Calculated properties

| Formula | Space group | System | Method | Remark | Result |
|---|---|---|---|---|---|
| ZnTe | F-43m | Cl on Te's site next to interstitial H, charge 0, C2v symmetry, atom: the defect's Cl, with 2 Zn and 1 H as neighbours | r2SCAN | - | largest wavenumber from the one-atom partial Hessian (rest of the lattice frozen) 204 cm⁻¹; middle principal Einstein frequency of the atom with the rest of the lattice held fixed 171 cm⁻¹; single-atom vibrational frequency in the softest direction with all other atoms frozen 79 cm⁻¹ |
| 4H-SiC | P63mc | Sc on Si's site next to interstitial O, 4H polytype, charge -3, Cs symmetry, atom: the defect's O, with 3 Si and 1 Sc as neighbours | RPBE at r2SCAN's lattice | - | largest wavenumber from the one-atom partial Hessian (rest of the lattice frozen) 651 cm⁻¹ |
| zinc-blende InP | F-43m | P on In's site, charge 0, C3v symmetry, atom: the defect's P, with 3 P as neighbours | r2SCAN | - | largest wavenumber from the one-atom partial Hessian (rest of the lattice frozen) 314 cm⁻¹; middle principal Einstein frequency of the atom with the rest of the lattice held fixed 314 cm⁻¹; single-atom vibrational frequency in the softest direction with all other atoms frozen 225 cm⁻¹ |
| h-BN | P63/mmc | C on B's site next to a vacancy of N, at the measured lattice, charge 0, Cs symmetry, atom: the defect's C, with 2 N as neighbours | HSE06 | - | largest wavenumber from the one-atom partial Hessian (rest of the lattice frozen) 1003 cm⁻¹ |
| zircon-type HfSiO4 | - | (F_O + Vac_O) complex, charge +3, C1 symmetry, atom: the defect's F, with 2 Hf and 2 O as neighbours | RPBE at r2SCAN's lattice | - | largest wavenumber from the one-atom partial Hessian (rest of the lattice frozen) 447 cm⁻¹ |
| AlN | - | (B_Al + Vac_N) complex, charge 0, Cs symmetry, atom: the defect's B, with 3 N as neighbours | RPBE at r2SCAN's lattice | - | largest wavenumber from the one-atom partial Hessian (rest of the lattice frozen) 669 cm⁻¹ |
| orthorhombic HfO2 | Pca21, No. 29 | (N_O + Vac_O) complex, charge +3, at a 3-fold site of O, C1 symmetry, atom: the defect's N, with 1 O and 3 Hf as neighbours | r2SCAN | - | largest wavenumber from the one-atom partial Hessian (rest of the lattice frozen) 710 cm⁻¹; middle principal Einstein frequency of the atom with the rest of the lattice held fixed 509 cm⁻¹; single-atom vibrational frequency in the softest direction with all other atoms frozen 358 cm⁻¹ |
| diamond (C) | - | (Mg_C + N_C) complex, charge 0, Cs but nearly C3v symmetry, atom: the defect's N, with 3 C and 1 Mg as neighbours | r2SCAN | - | largest wavenumber from the one-atom partial Hessian (rest of the lattice frozen) 969 cm⁻¹; middle principal Einstein frequency of the atom with the rest of the lattice held fixed 916 cm⁻¹; single-atom vibrational frequency in the softest direction with all other atoms frozen 897 cm⁻¹ |
| cubic Y2O3 | - | (Si_Y + H_i) complex, charge 0, C3 symmetry, atom: the defect's H, with 1 Si as neighbours | r2SCAN | the structure may be metastable in r2SCAN | largest wavenumber from the one-atom partial Hessian (rest of the lattice frozen) 2304 cm⁻¹; middle principal Einstein frequency of the atom with the rest of the lattice held fixed 896 cm⁻¹; single-atom vibrational frequency in the softest direction with all other atoms frozen 891 cm⁻¹ |
| GaN | - | (S_N + Vac_N) complex, charge 0, Cs symmetry, atom: the defect's S, with 4 Ga as neighbours | r2SCAN | the structure may be metastable in r2SCAN | largest wavenumber from the one-atom partial Hessian (rest of the lattice frozen) 359 cm⁻¹; middle principal Einstein frequency of the atom with the rest of the lattice held fixed 353 cm⁻¹; single-atom vibrational frequency in the softest direction with all other atoms frozen 330 cm⁻¹ |
| hexagonal La2O3 | - | (Hf_La + N_O) complex, charge -2, at a 4-fold site of O, C1 but nearly Cs symmetry, atom: the defect's N, with 1 Hf, 3 La and 1 O as neighbours | r2SCAN | - | largest wavenumber from the one-atom partial Hessian (rest of the lattice frozen) 645 cm⁻¹; middle principal Einstein frequency of the atom with the rest of the lattice held fixed 401 cm⁻¹; single-atom vibrational frequency in the softest direction with all other atoms frozen 314 cm⁻¹ |
| beta-Ga2O3 | C2/m | P on O's site, charge -1, at a 3-fold site of O, Cs symmetry, atom: the defect's P, with 5 Ga as neighbours | HSE06 at r2SCAN's lattice | - | largest wavenumber from the one-atom partial Hessian (rest of the lattice frozen) 474 cm⁻¹ |
| GaAs | - | (N_As + H_i) complex, charge 0, C3v symmetry, atom: the defect's H, with 1 N as neighbours | r2SCAN | - | largest wavenumber from the one-atom partial Hessian (rest of the lattice frozen) 2792 cm⁻¹; middle principal Einstein frequency of the atom with the rest of the lattice held fixed 946 cm⁻¹; single-atom vibrational frequency in the softest direction with all other atoms frozen 946 cm⁻¹ |
| ZnSe | - | (Al_Zn + H_i) complex, charge 0, C3v symmetry, atom: the defect's H, with 1 Al as neighbours | r2SCAN | - | largest wavenumber from the one-atom partial Hessian (rest of the lattice frozen) 1691 cm⁻¹; middle principal Einstein frequency of the atom with the rest of the lattice held fixed 813 cm⁻¹; single-atom vibrational frequency in the softest direction with all other atoms frozen 812 cm⁻¹ |
| CuAu-type In0.5Ga0.5As | - | (H_i + H_i) complex, In and Ga in alternate (001) planes (the real alloy is mostly random), charge 0, Cs symmetry, atom: one of the defect's two H, with 1 H as neighbours | r2SCAN | - | largest wavenumber from the one-atom partial Hessian (rest of the lattice frozen) 3001 cm⁻¹; middle principal Einstein frequency of the atom with the rest of the lattice held fixed 440 cm⁻¹; single-atom vibrational frequency in the softest direction with all other atoms frozen 426 cm⁻¹ |
| diamond cubic Si | Fd-3m | S on Si's site next to Se on Si's site, charge +2, C3v symmetry, atom: the defect's S, with 3 Si as neighbours | HSE06 at r2SCAN's lattice | - | Einstein frequency along the stiffest axis (all other atoms fixed, 64-site supercell, single k-point) 319 cm⁻¹ |
| tetragonal SrTiO3 | I4/mcm | Mg on Ti's site next to interstitial H, charge -1, Cs symmetry, atom: the defect's H, with 1 O, 1 Mg and 2 Sr as neighbours | r2SCAN | the perfect host has unstable modes in r2SCAN | largest wavenumber from the one-atom partial Hessian (rest of the lattice frozen) 3380 cm⁻¹; middle principal Einstein frequency of the atom with the rest of the lattice held fixed 962 cm⁻¹; single-atom vibrational frequency in the softest direction with all other atoms frozen 938 cm⁻¹ |
| 2H-WS2 | P63/mmc, No. 194 | (Cl_S + H_i) complex, 2H polytype, at the measured lattice, charge -1, Cs symmetry, atom: the defect's H, with 2 W and 1 Cl as neighbours | r2SCAN | - | largest wavenumber from the one-atom partial Hessian (rest of the lattice frozen) 1345 cm⁻¹; middle principal Einstein frequency of the atom with the rest of the lattice held fixed 1338 cm⁻¹; single-atom vibrational frequency in the softest direction with all other atoms frozen 857 cm⁻¹ |
| AlAs | - | point defect O_As, charge +1, C3v symmetry, atom: the defect's O, with 3 Al as neighbours | r2SCAN | the structure may be metastable in r2SCAN | largest wavenumber from the one-atom partial Hessian (rest of the lattice frozen) 415 cm⁻¹; middle principal Einstein frequency of the atom with the rest of the lattice held fixed 414 cm⁻¹; single-atom vibrational frequency in the softest direction with all other atoms frozen 308 cm⁻¹ |
| sapphire (Al2O3) | - | (Si_Al + Vac_Al) complex, charge +1, C3 symmetry, atom: the defect's Si, with 6 O as neighbours | HSE06 at r2SCAN's lattice | the ground state's spin is unsure | largest wavenumber from the one-atom partial Hessian (rest of the lattice frozen) 535 cm⁻¹ |
| 2H-MoS2 | P63/mmc, No. 194 | (F_S + O_S) complex, 2H polytype, at the measured lattice, charge 0, Cs symmetry, atom: the defect's O, with 3 Mo and 1 F as neighbours | r2SCAN | - | largest wavenumber from the one-atom partial Hessian (rest of the lattice frozen) 496 cm⁻¹; middle principal Einstein frequency of the atom with the rest of the lattice held fixed 489 cm⁻¹; single-atom vibrational frequency in the softest direction with all other atoms frozen 485 cm⁻¹ |
| bixbyite In2O3 | Ia-3, No. 206 | (N_O + Ti_In) complex, charge 0, C1 symmetry, atom: the defect's N, with 1 Ti, 3 In and 2 O as neighbours | r2SCAN | the structure may be metastable in r2SCAN | largest wavenumber from the one-atom partial Hessian (rest of the lattice frozen) 695 cm⁻¹; middle principal Einstein frequency of the atom with the rest of the lattice held fixed 452 cm⁻¹; single-atom vibrational frequency in the softest direction with all other atoms frozen 422 cm⁻¹ |
| wurtzite ZnO | P63mc | N on O's site next to S on O's site, charge +2, C1 symmetry, atom: the defect's S, with 1 N and 3 Zn as neighbours | r2SCAN | - | largest wavenumber from the one-atom partial Hessian (rest of the lattice frozen) 423 cm⁻¹; middle principal Einstein frequency of the atom with the rest of the lattice held fixed 314 cm⁻¹; single-atom vibrational frequency in the softest direction with all other atoms frozen 243 cm⁻¹ |
| HfZrO4 | Pc | S on O's site, polar orthorhombic phase, Hf and Zr in alternate (001) planes, charge 0, at a 3-fold site of O, C1 symmetry, atom: the defect's S, with 2 Hf, 2 Zr and 5 O as neighbours | r2SCAN | - | largest wavenumber from the one-atom partial Hessian (rest of the lattice frozen) 510 cm⁻¹; middle principal Einstein frequency of the atom with the rest of the lattice held fixed 372 cm⁻¹; single-atom vibrational frequency in the softest direction with all other atoms frozen 227 cm⁻¹ |
| cubic Sc2O3 | Ia-3 | Al on Sc's site next to F on O's site, charge -1, C1 symmetry, atom: the defect's F, with 1 Al, 3 Sc and 3 O as neighbours | r2SCAN | - | largest wavenumber from the one-atom partial Hessian (rest of the lattice frozen) 413 cm⁻¹; middle principal Einstein frequency of the atom with the rest of the lattice held fixed 292 cm⁻¹; single-atom vibrational frequency in the softest direction with all other atoms frozen 263 cm⁻¹ |
| cuprite (Cu2O) | - | (Vac_Cu + H_i) complex, charge 0, C3v symmetry, atom: the defect's H, with 1 O as neighbours | r2SCAN | may depend on the cell's size and k-points | largest wavenumber from the one-atom partial Hessian (rest of the lattice frozen) 2371 cm⁻¹; middle principal Einstein frequency of the atom with the rest of the lattice held fixed 1133 cm⁻¹; single-atom vibrational frequency in the softest direction with all other atoms frozen 1132 cm⁻¹ |
| α-SnO | P4/nmm, No. 129 | (In_Sn + N_O) complex, charge -1, Cs symmetry, atom: the defect's N, with 3 Sn and 1 In as neighbours | r2SCAN | - | largest wavenumber from the one-atom partial Hessian (rest of the lattice frozen) 542 cm⁻¹; middle principal Einstein frequency of the atom with the rest of the lattice held fixed 523 cm⁻¹; single-atom vibrational frequency in the softest direction with all other atoms frozen 426 cm⁻¹ |
| monoclinic ZrO2 | P21/c, No. 14 | (Al_Zr + N_O) complex, charge +2, at a 3-fold site of O, C1 symmetry, atom: the defect's N, with 2 O, 1 Al and 1 Zr as neighbours | r2SCAN | - | largest wavenumber from the one-atom partial Hessian (rest of the lattice frozen) 809 cm⁻¹; middle principal Einstein frequency of the atom with the rest of the lattice held fixed 603 cm⁻¹; single-atom vibrational frequency in the softest direction with all other atoms frozen 543 cm⁻¹ |